When Ag5 In2 Sn1 in I4/mmm, no. 139 is calculated with MS-B86bl (remark: doubtful: it includes the strain energy of another functional's geometry), the energy of formation is 0.00 eV per atom.